First-principles data

At the PBE0 level, beryllium substituting for aluminum (BeAl) in aluminum nitride AlN shows a (0/-) CTL above the VBM of 1.39 eV.
According to HSE06, nitrogen substituting for selenium (NSe) in skippenite (Bi2TeSe2) has a (3+/-) CTL above the VBM of 0.30 eV and a (3+/-) CTL below the CBM of 0.89 eV.